Compound, Symmetry, Case, Functional, Result
BiRhZr, F-43m, -, PBEsol+DMFT, largest persistent d-electron local moment in the paramagnet 0.000 μB; largest instantaneous d-shell moment m_inst 1.161 μB
CoPtW, Imm2, -, PBEsol+DMFT, largest persistent d-electron local moment in the paramagnet 0.289 μB; largest instantaneous d-shell moment m_inst 1.486 μB; QP mass enhancement 1.373
Br₆Cs₂KMo, Fm-3m, in the Cs₂KMoCl₆ lattice, PBEsol+DMFT, largest persistent d-electron local moment in the paramagnet 2.798 μB; largest instantaneous d-shell moment m_inst 3.010 μB
Au₂LuRh, P4/mmm, in the ScRhAu₂ lattice, PBEsol+DMFT, largest persistent d-electron local moment in the paramagnet 0.000 μB; largest instantaneous d-shell moment m_inst 1.132 μB; QP mass enhancement 1.011